Simulation summary

PET-OMat-S (machine-learned potential) predicts that In₂HfBr₂I₄ (C2/m, no. 12) has an average volume per atom of 42.0 Å³ per atom.
PET-MAD-S 1.6+D3(BJ) (machine-learned potential) predicts that Cs₄K₂Rb₂Se₃S (Fmm2, no. 42) has an incompressibility of 16 GPa.
mBEEF predicts that Hf₂WSn₃ (R3̄m, no. 166) has an average volume per atom of 20.5 Å³ per atom.
DFT-PBEsol predicts that Hf₂InN (R3̄m, no. 166) has a frequency of the lowest Γ-point optical mode (negative values denote imaginary frequencies) of 83.41 cm⁻¹.
DFT-PBEsol predicts that Rh₂SbAsSe₂ (P2₁, no. 4) has a conduction-band effective mass of 0.40 m_0.
In the lab, unstrained Si (Fd-3m) shows a smallest direct gap of 3.4 eV (298 K, at Γ). CAM-B3LYP predicts that hexagonal diamond silicon (P6₃/mmc, no. 194) (under biaxial strain of -0.75% in the (0001) plane) has a calculated smallest valence-to-conduction band gap at the same k-point of 4.671 eV, a strain energy of 1.988 meV per atom and a ⟨σ_∥⟩ (tension positive) of -1.961 GPa.
DFT-PBEsol gives strontium zinc oxide (Pnma, no. 62) a low-frequency dielectric constant of 14.1.
rev-vdW-DF2 gives Ti3Te2 (I4/mmm) a density of electronic states g(E) within roughly 0.2 eV on either side of the Fermi level of 0.830 states/eV per atom.
DFT-PBEsol predicts that Cd₅OSe₄ (I4̄m2, no. 119) has an arithmetic mean of the Voigt and Reuss shear moduli of 14.08 GPa, a VRH-averaged elastic modulus E of 39.11 GPa, an elastic constant C11 of 89.76 GPa, an elastic constant C12 of 45.13 GPa and an elastic constant C13 of 52.54 GPa.
HSE06+D3 predicts that NbS2IBr (P-1) has a frequency of the lowest Γ-point optical mode (negative values denote imaginary frequencies) of 60.08 cm⁻¹.
SOGGA predicts that Sn₅Te (C2/m, no. 12) has a formation energy of -0.10 eV/atom.
DFT-PBEsol predicts that BeZnGeSiAs₄ (I4̄, no. 82) has a frequency of the lowest Γ-point optical mode (negative values denote imaginary frequencies) of 89.09 cm⁻¹.